Compound; Symmetry; Method; Formation energy [eV/atom]; measured
Rb3Ti8N12; P2/m; r2SCAN meta-GGA; -1.38; -
Pt9Al; P-62m; r2SCAN meta-GGA; -0.27; -
CsBaBi2Nb3O12; R32; GGA-PBEsol; -2.32; -
CaNb3O6; Immm; r2SCAN meta-GGA; -2.88; -
Sc3Ta2Pb2B8; Pmmm; r2SCAN meta-GGA; -0.75; -
RbHf4B2BiSe2; P6_3/mmc; r2SCAN+rVV10; -0.98; -
Ga3Zr8Si5Te8; Pm; r2SCAN meta-GGA; -0.84; -
BaLaThSc2Si2S; P4/nmm; r2SCAN meta-GGA; -1.07; -
LiSrAl2N3; C2/m; HSE06 hybrid DFT; -1.09; -
BiSnNb2S4; P2_1/c; r2SCAN+rVV10; -0.92; -
LaNi2As2; P4/nmm; r2SCAN meta-GGA; -0.93; -
Na3BiO4; P2/c; HSE06 hybrid DFT; -1.35; formation enthalpy -288 kcal/mol (298 K)